r2SCAN0 run on Si-wadeite (K2Si4O9) finished: heat of formation = -2.92 eV/atom [expt.: K2Si4O9 (phase not stated): formation enthalpy = -1035 kcal/mol, or -2.9921 eV/atom (298 K, crystalline, from the elements)]